First-principles data

formula; system; theory; remark; segregation energy from the film's middle (negative if favorable) [eV per Sn]
substrate-free (100) film of beta-Ga2O3 (C2/m) made up of 6 cationic layers; indexed on a 12.2 × 3.0 × 5.8 Å cell, 2×1 cell, bare, doped with 1 Sn for Ga and 1 N for O per 35 Å² cell, dopants in the second cation layer; LDA on r²SCAN+rVV10 geometries; the same calculation in r2SCAN+rVV10 missed its lab check; -0.091